Simulation summary

We ran PBEsol on barium cobalt iridium arsenide (Ba2CoIr3As4) in C222, no. 21 (remark: doubtful: it relaxed to a cell whose proportions differ from the given one's by over 8%) and found that its magnetic moment per atom is 0.0 Bohr magnetons per atom.
When praseodymium yttrium oxide (PrYO2) in R-3m, no. 166 is calculated with HSE06, the magnetic moment per atom is 0.5 Bohr magnetons per atom.
When V2STe3 in P-3m1, no. 164 is calculated with LDA+SOC, the magnetic moment per atom is 0.2 Bohr magnetons per atom.
When VAg3 intermetallic in Pm-3m, no. 221 is calculated with r2SCAN+rVV10, the magnetic moment per atom is 0.9 Bohr magnetons per atom.
When scandium chromium nitride (Sc2CrN3) in I4/mmm, no. 139 is calculated with r2SCAN+SOC (remark: not the ground state), the magnetic moment per atom is 0.5 Bohr magnetons per atom.
When Co3RuGeSi3 in R3, no. 146 is calculated with r2SCAN, the magnetic moment per atom is 0.2 Bohr magnetons per atom.
When calcium manganese phosphide (CaMn2P2) in P-3m1, no. 164 is calculated with HSEsol (remark: doubtful: it relaxed to a cell whose proportions differ from the given one's by over 8%), the magnetic moment per atom is 2.0 Bohr magnetons per atom.
When Mg2Sc2MoWO8 in C2/m, no. 12 is calculated with optB86b-vdW (remark: not the ground state; doubtful: the run may have ended in a false, metastable or unconverged electronic or spin state), the magnetic moment per atom is 0.0 Bohr magnetons per atom.
When tantalum molybdenum vanadium sulfide (Ta2MoVS8) in Pmm2, no. 25 is calculated with LDA, the magnetic moment per atom is 0.0 Bohr magnetons per atom.
When magnesium nickel oxide (MgNiO2) in I41/amd, no. 141 ((001)-plane biaxial strain: +1%) is calculated with OFR2 (remark: not the ground state), the magnetic moment per atom is 0.5 Bohr magnetons per atom.
We ran LDA (VWN) on Ti3Mg2 in R-3m (-1.6% biaxial strain in the (0001) plane) and found that its magnetic moment per atom is 0.3 Bohr magnetons per atom.
When HfIrPtNi intermetallic in Pmmm, no. 47 is calculated with LDA, the magnetic moment per atom is 0.0 Bohr magnetons per atom.
We ran AM05+U on YbMn2Sb2 in P-3m1 (remark: 4f moments left out) and found that its magnetic moment per atom is 0.0 Bohr magnetons per atom.
We ran AM05 on CrMn2Pd intermetallic in Fm-3m, no. 225 and found that its magnetic moment per atom is 2.4 Bohr magnetons per atom.
When LuScTi4Co6 in I4/mmm (at 2.5 GPa) is calculated with r2SCAN, the magnetic moment per atom is 0.4 Bohr magnetons per atom.
When Ba2LaRuO6 in P-1 (at 8 GPa) is calculated with PBEsol (remark: not the ground state), the magnetic moment per atom is 0.3 Bohr magnetons per atom.